Simulation summary

crystal & symmetry & theory & calculated electronic band gap [eV] \\
\hline
Ca$_2$FeH$_6$ (calcium iron hydride) & Fm$\bar{3}$m & GW (G₀W₀@PBE) & 2.69 \\